DFT results

tetragonal Ti2ReIn(110) surface (P4/mmm), slab: large / RPBE / adsorption energy of H by RPBE: -0.99 eV